First-principles data

With r2SCAN, we obtain for Hf5SnN8 (space group C2/m) a shear modulus G of 119 GPa and an elastic modulus of 298 GPa.
With r2SCAN, we obtain for Mg7H12F2 (space group P21/c) a shear modulus G of 39 GPa and an elastic modulus of 96 GPa.